Calculated properties

low-density amorphous InGaZnO4 (5.53 g/cm³), O vacancy holding one H (charge 0; as H on metal; the missing O was bonded to 3 In and 1 Ga; nearest metals In at 1.9 Å, Zn at 2.1 Å, In at 2.3 Å, Ga at 3.0 Å and Ga at 3.5 Å); HSE06 hybrid DFT (remark: not checked against measurements; a learned potential made the glass); energy with respect to the mean of the two adjacent charge states (positive means this state is never stable): 1.40 eV